First-principles data

Calculations on ordered Mg0.2Cd0.8Cl2 (R-3m, rhombohedral) with r2SCAN meta-GGA yield a high-frequency dielectric constant ε∞ (r2SCAN) of 3.17.

With r2SCAN meta-GGA, we obtain for Hf(HPO3)2 (P-3m1, trigonal) a high-frequency dielectric constant ε∞ (r2SCAN) of 2.94.

With r2SCAN meta-GGA, we obtain for beta-NaFeO2-type MgSiN2 a high-frequency dielectric constant ε∞ (r2SCAN) of 4.08.

Calculations on tetragonal LaOF with r2SCAN meta-GGA yield a high-frequency dielectric constant ε∞ (r2SCAN) of 3.39.

Calculations on glaserite-type Na2BaMg(PO4)2 (P-3m1, trigonal) with r2SCAN meta-GGA yield a high-frequency dielectric constant ε∞ (r2SCAN) of 2.68.

Calculations on Ba11Te3Se6F4 (R-3m) with r2SCAN meta-GGA yield a high-frequency dielectric constant ε∞ (r2SCAN) of 4.47.

With r2SCAN meta-GGA, we obtain for CdCl2 (R-3m, rhombohedral) a high-frequency dielectric constant ε∞ (r2SCAN) of 3.28.

Calculations on Ba2SiSe4 (P2_1/m, monoclinic) with r2SCAN meta-GGA yield a high-frequency dielectric constant ε∞ (r2SCAN) of 5.18.

Calculations on InSbO4 (P2_1/c, monoclinic) with r2SCAN meta-GGA yield a high-frequency dielectric constant ε∞ (r2SCAN) of 4.14.

Calculations on Sr2AlNbO6 (R-3m, rhombohedral) with r2SCAN meta-GGA yield a high-frequency dielectric constant ε∞ (r2SCAN) of 4.35.

With r2SCAN meta-GGA, we obtain for rhombohedral Ba2BiSbO6 a high-frequency dielectric constant ε∞ (r2SCAN) of 4.90.

With r2SCAN meta-GGA, we obtain for KSnCl3 (P2_12_12_1, orthorhombic) a high-frequency dielectric constant ε∞ (r2SCAN) of 3.42.

With r2SCAN meta-GGA, we obtain for PbFCl-type PbIF a high-frequency dielectric constant ε∞ (r2SCAN) of 5.48.

Calculations on Mg7O6(OH)2 (P-3m1, trigonal) with r2SCAN meta-GGA yield a high-frequency dielectric constant ε∞ (r2SCAN) of 2.89.

Calculations on K2TiF6 (P-3m1) with r2SCAN meta-GGA yield a high-frequency dielectric constant ε∞ (r2SCAN) of 2.24.

With r2SCAN meta-GGA, we obtain for BaLa2O2F4 (P4/nmm, tetragonal) a high-frequency dielectric constant ε∞ (r2SCAN) of 3.00.

Calculations on β-HfNI with r2SCAN meta-GGA yield a high-frequency dielectric constant ε∞ (r2SCAN) of 6.22.

Calculations on BaAl2Se4 (Cccm) with r2SCAN meta-GGA yield a high-frequency dielectric constant ε∞ (r2SCAN) of 4.68.

Calculations on double perovskite Ca2AlNbO6 with r2SCAN meta-GGA yield a high-frequency dielectric constant ε∞ (r2SCAN) of 4.24.

Calculations on RbLi2Bi (Pmmn) with r2SCAN meta-GGA yield a high-frequency dielectric constant ε∞ (r2SCAN) of 6.45.

Calculations on α-LiAlO2 (R-3m) with r2SCAN meta-GGA yield a high-frequency dielectric constant ε∞ (r2SCAN) of 2.91.

With r2SCAN meta-GGA, we obtain for LiSrBr2Cl (Pnma) a high-frequency dielectric constant ε∞ (r2SCAN) of 3.20.

With r2SCAN meta-GGA, we obtain for hexagonal ZnS a high-frequency dielectric constant ε∞ (r2SCAN) of 5.38. In the lab, ZnS (sphalerite, F-43m) shows an electronic permittivity of 5.2.

Calculations on CaSn(BO3)2 (R-3) with r2SCAN meta-GGA yield a high-frequency dielectric constant ε∞ (r2SCAN) of 3.09.

With r2SCAN meta-GGA, we obtain for K2SiS3 (C2/m, monoclinic) a high-frequency dielectric constant ε∞ (r2SCAN) of 3.36.

Calculations on tetragonal BiOBr with r2SCAN meta-GGA yield a high-frequency dielectric constant ε∞ (r2SCAN) of 5.93.

Calculations on InCl (Cmcm, orthorhombic) with r2SCAN meta-GGA yield a high-frequency dielectric constant ε∞ (r2SCAN) of 6.39.

With r2SCAN meta-GGA, we obtain for BaWS4 (I-4, tetragonal) a high-frequency dielectric constant ε∞ (r2SCAN) of 6.23.

Calculations on Ruddlesden–Popper Cs2SnI2Cl2 (I4/mmm) with r2SCAN meta-GGA yield a high-frequency dielectric constant ε∞ (r2SCAN) of 4.06.

With r2SCAN meta-GGA, we obtain for H2Si2O3 (P321, trigonal) a high-frequency dielectric constant ε∞ (r2SCAN) of 2.18.

With r2SCAN meta-GGA, we obtain for CsCl-type KI a high-frequency dielectric constant ε∞ (r2SCAN) of 3.13. Experiment gives KI (phase not stated) an electronic permittivity of 2.62 (4 K).

With r2SCAN meta-GGA, we obtain for BiPO4 (P21/m) a high-frequency dielectric constant ε∞ (r2SCAN) of 3.79.